Simulation summary

## silver phosphate (Ag₃PO₄) (space group R3c, no. 161)
HSE results
remark: doubtful
ΔEf: -1.21 eV/atom
experiment: Ag3PO4 (cubic, P-43n): formation enthalpy -990 kJ/mol (298 K)

## Zr₄O₄TeS₃ (space group Cm, no. 8)
r2SCAN+D3(BJ) results
mean atomic volume: 17.0 Å³/atom

## stibioclaudetite (SbAsO₃) (space group P2₁/c, no. 14), Pb incorporated on the Sb sublattice (Pb_Sb), substituted fraction x = 1/8
r2SCAN+rVV10 results
remark: doubtful: it includes the strain energy of another functional's geometry
substitution energy E_sub: 1.41 eV

## Mg₂Al₃GaGe₂N₈ (space group Cm, no. 8)
HSE results
theoretical band gap: 2.14 eV

## Li₂Al₂SeTe₃ (space group C2, no. 5)
MACE-MPA-0+D3(BJ) (machine-learned potential) results
ΔEf: -0.77 eV/atom

## CdSbO₂Cl(010) surface (space group P2₁/m, no. 11), 8.0-Å-thick slab
vdW-DF3-opt1 results
electron affinity: 3.91 eV

## Y3Cu2Al (space group P4/mmm)
r²SCAN results
density of electronic states g(E) within roughly 0.4 eV on either side of the Fermi level: 0.627 states/eV per atom

## FeIr6Pt (space group P4/mmm), neutral Ir vacancy (next to 2 Fe, 8 Ir and 2 Pt), 32-atom cell
HSE results
remark: doubtful
net magnetic moment of the simulation cell (spin only): 14.06 μB

## Sc₂AuGa₃(11-20) surface (space group P3m1, no. 156), 4.3-Å-thick slab
AM05 results
remark: doubtful
density of electronic states g(E) within roughly 0.2 eV on either side of the Fermi level: 0.875 states/eV per atom

## CrTi₃C₃N (space group Cm, no. 8)
GGA-PBEsol results
density of electronic states g(E) within roughly 0.4 eV on either side of the Fermi level: 0.339 states/eV per atom
highest spin magnetic moment among all atomic sites: 1.602 μB

## LaYP₂ (space group P4/mmm, no. 123), Ba incorporated on the Y sublattice (Ba_Y), substituted fraction x = 1/8
MACE-MPA-0 (machine-learned potential) results
substitution energy E_sub: 1.78 eV

## Zr6BiSb (space group Pm-3), Cd substituting for Bi, 1 in 4
PET-OMat-S (machine-learned potential) results
substitution energy E_sub: 0.55 eV

## FeAl₆Si₂ (space group P-62m, no. 189)
GGA-PBEsol results
stiffness matrix element C33: 155.7 GPa
stiffness matrix element C44: 58.00 GPa
Poisson's ratio (Hill): 0.251
isotropic aggregate VP: 7.463 km s⁻¹
speed of sound (shear waves, polycrystal): 4.302 km s⁻¹
Debye temperature (elastic): 575.1 K

## HfCoSi (space group P4/nmm), (100) surface, 7.4 Å film
BEEF-vdW results
remark: doubtful: it includes the strain energy of another functional's geometry
surface energy σ: 2.58 J m⁻²

## Zr₂Br₃Cl₃ (space group P-62m, no. 189), Te incorporated on the Br sublattice (Te_Br), substituted fraction x = 1/9
r2SCAN+D3(BJ) results
a: 6.716 Å
unit-cell edge length c: 6.159 Å
average distance from the impurity site to the 2 nearest atoms: 2.763 Å
atomic volume change ΔΩ/Ω0: 2.419 %

## TiTaCo₃Cu (space group R3m, no. 160), Sc incorporated on the Ti sublattice (Sc_Ti), substituted fraction x = 1/4
PET-OMAD-S (machine-learned potential) results
substitution energy E_sub: 0.05 eV

## CsO4Br (space group I41/amd)
HSE results
theoretical minimum direct band gap: 5.835 eV

## Ta₃Mo₄ (space group I4/mmm, no. 139)
PET-MAD-S 1.6 (machine-learned potential) results
K0: 186 GPa

## Al2TaNbO8 (space group C2)
LDA results
theoretical largest gap near EF: 2.737 eV
theoretical E_gap (HOMO-LUMO): 2.737 eV

## WMn₂Ga (space group Fm-3m, no. 225), neutral missing Mn atom (V_Mn), 32-atom host supercell
r²SCAN results
density of electronic states g(E) within roughly 0.4 eV on either side of the Fermi level: 0.481 states/eV per atom
spin polarization near EF: -7.10 %
net magnetic moment of the simulation cell (spin only): 38.7 μB
highest spin magnetic moment among all atomic sites: 3.394 μB

## Co₆BSn₂(111) surface (space group Fm-3m, no. 225), 17.2-Å-thick slab
r2SCAN+rVV10 results
net magnetic moment μ: 0.76 μB per atom

## InAlS3, sheet
GAM results
E_vac − E_VBM: 7.03 eV

## Ti₃Sn (space group Pm-3m, no. 221)
BEEF-vdW results
density of electronic states g(E) within roughly 0.4 eV on either side of the Fermi level: 1.543 states/eV per atom

## Mo₈Rh₄Al₃Ni (space group I4/mmm, no. 139)
HSE results
theoretical band gap: 0.00 eV